## bare Mo(110), band of the umbrella of CH3 bonded to three Mo (mixed with the antisymmetric deformation of CH3 bonded to three Mo; one mode per cell) at the reacting site before the step Me* → CH2* + H* (earlier: Me is adsorbed alone), 1.1 nm² cell
r²SCAN+rVV10 results
relative contribution of the named vibration to the band: 78 %

## α-cristobalite SiO₂(101) surface with 4.9 single silanol groups per nm², band of the bend of OH bonded to two Hf (mixed with the motion of the slab's own bonds; the higher in wavenumber of 2 such; one mode per cell) at the reacting site after the step Hf-O-H* + Hf(NMe2)4 → Hf-O-Hf(NMe2)3* + HNMe2 (earlier: HfCl4 binds at O-H and loses Cl as HCl, then H2O replaces the grafted group's Cl with OH, releasing HCl (three times)), 1.6 nm² cell
r²SCAN+rVV10 results
remark: the product may have lower forms; less sure, as it couples to atoms that were held
relative contribution of the named vibration to the band: 28 %

## (0001)-oriented α-Al₂O₃ with a hydroxylated surface (15.3 bridging OH sites/nm²), band of the scissor of CH2 bonded to two C (mixed with the bend of CH bonded to two C and Ru; 2 modes per cell) at the reacting site after the step Ru(chd)(CO)3 → Ru(chd)(CO)2* + CO (chd = 1,3-cyclohexadiene), 1.4 nm² cell
r²SCAN+rVV10 results
remark: the product may have lower forms
relative contribution of the named vibration to the band: 65 %

## amorphous InGaZnO4 with 6.9 OH per nm², band of the umbrella of SiH3 bonded to O (mixed with the antisymmetric deformation of SiH3 bonded to O; one mode per cell) at the reacting site after the step O-H* + SiH3(NiPr2) → O-SiH3* + HNiPr2, 1.2 nm² cell
r²SCAN+rVV10 results
remark: one small patch, and a learned potential made the glass; the product may have lower forms
relative contribution of the named vibration to the band: 74 %